We ran PBEsol on C replacing P (CP) in B8 aluminum monophosphide (biaxial ε∥ = -0.5% on (0001), doping level 1/36) and found that its lattice constant a is 3.552 Å, its lattice constant c is 5.740 Å, its mean distance from the doped site to its 6 nearest neighbours is 2.199 Å and its change in volume per atom is -0.572 %. We ran PBEsol on the (100) surface of FeB-type TiSi (space group Pnma) (16.1 Å film) and found that its density of states within about 0.2 eV of the Fermi level is 0.504 states/eV per atom.